Crystal & Space group & Case & Method & Result \\
\hline
SrNiGe & P213 & - & r²SCAN & electrons per atom (filled shells, Ni 3d) 9.0; band centre from the Fermi level (filled shells, Ni 3d) -1.84 eV; electrons per atom (filled shells, Ge 4s) 1.6; band centre from the Fermi level (filled shells, Ge 4s) -8.69 eV; electrons per atom (filled shells, Ge 4p) 3.6; band centre from the Fermi level (filled shells, Ge 4p) -2.58 eV \\
Se2IBr & C2/c & - & r²SCAN+rVV10 & field gradient Vzz (Se) 31.7 ×10²¹ V/m²; field gradient's asymmetry (Se) 0.76; field gradient Vzz (I) 127 ×10²¹ V/m²; field gradient's asymmetry (I) 0.02; quadrupole coupling size (I) 2109 MHz; highest NQR line (I) 633 MHz \\
Al2CS & I-42d & - & r²SCAN & field gradient Vzz (S) -2.19 ×10²¹ V/m²; field gradient's asymmetry (S) 0.00; quadrupole coupling size (S) 3.67 MHz; highest NQR line (S) 1.84 MHz \\
CoZn15 & P-6m2 & - & r²SCAN & states at the Fermi level 0.22 per eV per atom \\
Pt2As & C2/m & - & r²SCAN & nearest neighbours (Pt–As) 2.42 Å \\
YRu2RhB2 & Cmmm & 99Ru Mössbauer effect & r²SCAN & isomer shift against Ru metal (Ru) -0.19 mm/s; quadrupole coupling (Ru) 0.41 mm/s; field gradient Vzz (Ru) 5.28 ×10²¹ V/m²; field gradient's asymmetry (Ru) 0.85 \\
C12H16Br2CuN4O4 & P21/c & - & r²SCAN+rVV10 & electrons per atom (filled shells, N 2p) 3.8; band centre from the valence band top (filled shells, N 2p) -5.80 eV; electrons per atom (filled shells, H 1s) 0.5; band centre from the valence band top (filled shells, H 1s) -6.85 eV; electrons per atom (filled shells, Cu 3d) 9.2; band centre from the valence band top (filled shells, Cu 3d) -2.09 eV \\
TaWAl2 & Pm & - & r²SCAN & field gradient Vzz (Ta) 14.8 ×10²¹ V/m²; field gradient's asymmetry (Ta) 0.81; quadrupole coupling size (Ta) 1132 MHz; highest NQR line (Ta) 226 MHz; field gradient Vzz (W) 17.6 ×10²¹ V/m²; field gradient's asymmetry (W) 0.89 \\
Ba2Pt6SnSb & C2/m & - & r²SCAN & mean Bader basin volume (Ba) 26.7 Å³; mean Bader basin volume (Pt) 24.3 Å³; mean Bader basin volume (Sn) 19.9 Å³; mean Bader basin volume (Sb) 21.7 Å³ \\
ScPt2Ga & I4/mmm & - & r²SCAN & field gradient Vzz (Sc) -1.37 ×10²¹ V/m²; field gradient's asymmetry (Sc) 0.00; quadrupole coupling size (Sc) 7.27 MHz; highest NQR line (Sc) 1.56 MHz; field gradient Vzz (Ga) 1.62 ×10²¹ V/m²; field gradient's asymmetry (Ga) 0.00 \\
Ti4Cr2Al3C3 & C2/c & - & r²SCAN & calculated band gap 0.00 eV \\
ZrTaV2Ge2 & P4mm & - & r²SCAN & mean Bader charge (Zr) 1.42 e; mean Bader charge (Ta) 0.71 e; mean Bader charge (V) 0.57 e; mean Bader charge (Ge) -1.64 e \\